Computed values

formula	symmetry	method	result	lab value
BNbNi2O6	#62	r2SCAN+U	maximum integrated spin magnetization within an atomic sphere 1.69 Bohr magnetons; avg. spin splitting (VBM − 1 eV to VBM) 0.011 eV; average spin splitting within 1 eV above the conduction band minimum 0.008 eV; stabilization energy of the best altermagnetic state over the best competing magnetic state 1.5 meV per magnetic atom	-
CoSiW	#62	DFT-r2SCAN	maximum integrated spin magnetization within an atomic sphere 0.36 Bohr magnetons; avg. spin splitting (VBM − 1 eV to VBM) 0.034 eV; average spin splitting within 1 eV above the conduction band minimum 0.040 eV; maximum spin polarisation of the current 19 %; stabilization energy of the best altermagnetic state over the best competing magnetic state -10 meV per magnetic atom	-
CaNi2O6Ru	#146	r2SCAN+U	maximum integrated spin magnetization within an atomic sphere 1.60 Bohr magnetons	-
HfMn2Pt5	#139	DFT-r2SCAN	maximum integrated spin magnetization within an atomic sphere 3.98 Bohr magnetons	-
Mg15V	#187	DFT-r2SCAN	maximum integrated spin magnetization within an atomic sphere 3.08 Bohr magnetons	-
CuNi	#164	DFT-r2SCAN	maximum integrated spin magnetization within an atomic sphere 0.71 Bohr magnetons	-
Mn3Pd5	#123	DFT-r2SCAN	maximum integrated spin magnetization within an atomic sphere 4.08 Bohr magnetons	Mn3Pd5 (orthorhombic, Cmmm): ordered moment = 4.2 μB (powder, for Mn, one of two inequivalent Mn sites, neutron diffraction)
GdAgTe2	P-421m	r2SCAN+rVV10	maximum integrated spin magnetization within an atomic sphere 7.02 Bohr magnetons; stabilization energy of the best altermagnetic state over the best competing magnetic state -1.4 meV per magnetic atom	-